Simulation summary

Task: estimate the PBEsol+SOC result for CrRu in Pm-3m.
Answer: total magnetic moment per atom 0.90 μB/atom

Q: What does MACE-MPA-0 (machine-learned potential) give for Pt3Se2 in R32?
A: The lowest Γ-point phonon frequency excluding acoustic modes (imaginary reported as negative) is 62.17 cm⁻¹.

Q: What does Stillinger-Weber (force field) give for Hg3Zn4S7 in I-4m2 (remark: without LO-TO splitting)?
A: The maximum zone-center phonon frequency (no LO-TO splitting) is 450 cm⁻¹.

Task: estimate the r2SCAN+D3(BJ)-ATM result for ordered Sc0.875Al0.125N in P4/mmm.
Answer: calculated Eg^dir 0.365 eV

Task: estimate the DFT (r2SCAN) result for MoCu in Pmma.
Answer: mass density 9.695 g/cm³, mean distance to the closest neighbouring atom 2.603 Å, cell parameter a 4.367 Å, unit-cell edge length b 2.628 Å, lattice parameter c 4.760 Å and average Cu-site bond length (12 nearest neighbors) 2.681 Å

Q: What does DFT (r2SCAN) give for Zn3Te2Cl2 in I213?
A: The mass density is 4.718 g/cm³, the mean distance to the closest neighbouring atom is 2.554 Å, the cell parameter a is 9.026 Å and the average Zn-site bond length (4 nearest neighbors) is 2.556 Å.

Q: What does MACE-MPA-0+D3(BJ) (machine-learned potential) give for LuAuOS in Cmme?
A: The volume per atom is 15.9 Å^3/atom.

Task: estimate the LDA+SOC result for MgYPt2 in P4/mmm.
Answer: N(E) within ~0.2 eV of EF 0.349 states/eV per atom and mean magnitude of the group velocity on the Fermi surface 6.137 10⁵ m/s

Q: What does DFT-PBEsol give for Mo2TaW2N5 in P3m1?
A: The compression modulus is 380 GPa.

Task: estimate the MVS result for KCu4P3 in R-3m.
Answer: N(E) within ~0.2 eV of EF 0.443 states/eV per atom

Task: estimate the r2SCAN+D3(BJ)-ATM result for NBT in P4mm.
Answer: enthalpy of formation -2.67 eV per atom

Q: What does DFT (r2SCAN) give for Ti2Rh2CoNi3 in Fmmm?
A: The volume per atom is 12.4 Å^3/atom.